Simulation summary

Compound & Symmetry & Case & Method & Calculated bandgap energy [eV] \\
\hline
Ti5Mo4 & P-3m1 & +1.2% biaxial strain in the (10-10) plane & HSE03 & 0.00 \\